DFT results

- MgI2·8H2O in Cmce: r²SCAN+rVV10 shifted to the HSE06 gap na(589 nm) 1.62, index of refraction along b at a wavelength of 589 nm 1.66, n (E ∥ c, λ = 589 nm) 1.63
- Br8InLi2Pa in P2/m: r²SCAN+rVV10 shifted to the HSE06 gap index of refraction along b at a wavelength of 589 nm 2.12, real part of the refractive index at 589 nm with the electric field 37° off the a axis 2.00, principal index of refraction at λ = 589 nm with vibration direction 45° from c 2.03
- cobalt tantalate (CoTa2O6) in P42/mnm: r²SCAN+U shifted to the HSE06 gap refractive index at 589 nm (E ⊥ c) 2.26, n (E ∥ c, λ = 589 nm) 2.33
- Ba2Bi2Ca in P-3m1: r²SCAN+rVV10 shifted to the HSE06 gap refractive index at 589 nm (E ⊥ c) 3.92, n (E ∥ c, λ = 589 nm) 3.65
- KPPbS4 in Pnma: r²SCAN+rVV10 shifted to the HSE06 gap na(589 nm) 2.40, index of refraction along b at a wavelength of 589 nm 2.45, n (E ∥ c, λ = 589 nm) 2.52
- Li2MnNiO8Ti2 in C2/m: r²SCAN+U shifted to the HSE06 gap refractive index (589 nm, nearly ⊥ ab plane) 2.17, index of refraction along b at a wavelength of 589 nm 2.30, real part of the refractive index at 589 nm with the electric field 6° off the a axis 2.33
- C4H13GaN2 in P-1: r²SCAN+rVV10 shifted to the HSE06 gap real part of the refractive index at 589 nm with the electric field 18° off the b axis 1.60, principal index of refraction at λ = 589 nm with vibration direction 38° from c 1.60, real part of the refractive index at 589 nm with the electric field 35° off the a axis 1.64
- vanadium dioxide (VO2) in Pnma: r²SCAN+U shifted to the HSE06 gap na(589 nm) 2.34, index of refraction along b at a wavelength of 589 nm 2.07, n (E ∥ c, λ = 589 nm) 2.48; vs measured: VO2 (P21/c): refractive index 2.51 (at 630 nm), refractive index 2.59
- AgCl6LiSn2 in R3: r²SCAN+rVV10 shifted to the HSE06 gap refractive index at 589 nm (E ⊥ c) 2.07, n (E ∥ c, λ = 589 nm) 2.02
- CaP4Sr2 in Fdd2: r²SCAN+rVV10 shifted to the HSE06 gap na(589 nm) 4.01, index of refraction along b at a wavelength of 589 nm 3.05, n (E ∥ c, λ = 589 nm) 3.32
- Cl6HgK2Mn in P-1: r²SCAN+U+rVV10 shifted to the HSE06 gap real part of the refractive index at 589 nm with the electric field 44° off the b axis 1.90, principal index of refraction at λ = 589 nm with vibration direction 45° from c 1.92, real part of the refractive index at 589 nm with the electric field 43° off the a axis 1.93
- CaF8Na2Th in I-4m2: r²SCAN shifted to the HSE06 gap refractive index at 589 nm (E ⊥ c) 1.47, n (E ∥ c, λ = 589 nm) 1.48
- C16H18ClNO2S in P-1: r²SCAN+rVV10 shifted to the HSE06 gap real part of the refractive index at 589 nm with the electric field 40° off the a axis 1.66, real part of the refractive index at 589 nm with the electric field 38° off the b axis 1.79, principal index of refraction at λ = 589 nm with vibration direction 33° from c 1.84
- HfHo2Rb2S6 in C2/m: r²SCAN+rVV10 shifted to the HSE06 gap refractive index along c* at a wavelength of 589 nm 2.20, na(589 nm) 2.39, index of refraction along b at a wavelength of 589 nm 2.39
- C5H5NO3S in P21/c: r²SCAN+rVV10 shifted to the HSE06 gap index of refraction along b at a wavelength of 589 nm 1.66, real part of the refractive index at 589 nm with the electric field 6° off the a axis 1.81, refractive index (589 nm, nearly ⊥ ab plane) 1.92
- ordered W0.75Mo0.25SeS in P-6m2: r²SCAN+rVV10 shifted to the HSE06 gap refractive index at 589 nm (E ⊥ c) 4.82, n (E ∥ c, λ = 589 nm) 3.20
- Li3Pu2ScTe6 in C2/m: r²SCAN+rVV10 shifted to the HSE06 gap refractive index (589 nm, nearly ⊥ ab plane) 2.98, real part of the refractive index at 589 nm with the electric field 10° off the a axis 3.21, index of refraction along b at a wavelength of 589 nm 3.38
- F6K2Pa in P-62m: r²SCAN shifted to the HSE06 gap refractive index at 589 nm (E ⊥ c) 1.51, n (E ∥ c, λ = 589 nm) 1.55
- HP3Sr5 in P63/mcm: r²SCAN+rVV10 shifted to the HSE06 gap refractive index at 589 nm (E ⊥ c) 3.13, n (E ∥ c, λ = 589 nm) 3.27
- Ag2KPSe4 in I-42m: r²SCAN+rVV10 shifted to the HSE06 gap refractive index at 589 nm (E ⊥ c) 2.90, n (E ∥ c, λ = 589 nm) 2.63
- Cl6RbVZn in C2: r²SCAN+U+rVV10 shifted to the HSE06 gap principal index of refraction at λ = 589 nm with vibration direction 23° from c 1.74, real part of the refractive index at 589 nm with the electric field 24° off the a axis 1.78, real part of the refractive index at 589 nm with the electric field 6° off the b axis 1.78
- Bi2MgS4 in C2/m: r²SCAN shifted to the HSE06 gap+SOC refractive index along c* at a wavelength of 589 nm 3.52, na(589 nm) 3.55, index of refraction along b at a wavelength of 589 nm 3.94
- IrNiO6Sb in P42nm: r²SCAN+U shifted to the HSE06 gap refractive index at 589 nm (E ⊥ c) 3.20, n (E ∥ c, λ = 589 nm) 2.55
- F6RuTl2 in C2/m: r²SCAN shifted to the HSE06 gap principal index of refraction at λ = 589 nm with vibration direction 28° from c 1.85, refractive index at 589 nm nearly normal to the ac plane 1.86, real part of the refractive index at 589 nm with the electric field 27° off the a axis 1.88